| Compound | Symmetry | Case | Theory | γ_surf [J m-2] |
|---|---|---|---|---|
| IrRu (110) surface | P4/mmm, No. 123 | 7.6 Å film | PET-OMat-S (machine-learned potential) | 3.1 |